Calculated properties

CsInO2 (I-42d) by r²SCAN → volume 21.0 Å³/atom
URh2Si2 (I4/mmm) by r²SCAN → states at the Fermi level 0.57 per eV per atom
C15H12BrFN2O4 (P1) by r²SCAN+rVV10 → energy above hull 450 meV/atom, cohesive energy 4.90 eV/atom, density 1.80 g/cm³
Ni2Zn (#10) by r²SCAN → volume 11.2 Å³/atom